Simulation summary

Crystal	Space group	Functional	Remark	net magnetic moment μ [μB/atom]
As4Se2S2	C2/c	r2SCAN+rVV10	-	0.0
LiAuI4	P21/c	rev-vdW-DF2	-	0.0
orthorhombic BeAl2SeS3	Pmn21	r2SCANh	-	0.0
orthorhombic La3Ru8B6	Fmmm	DFT-r2SCAN	-	0.0
monoclinic TlGaAlF7	C2/m	r2SCAN+rVV10	-	0.0
orthorhombic MnFeO4	Pmn21	r2SCAN+U	-	0.0
tetragonal EuTcO3	I4/mcm	DFT-r2SCAN	the magnetic order is undecided	0.0
monoclinic Pb(OH)4	Cc	r2SCAN+rVV10	-	0.0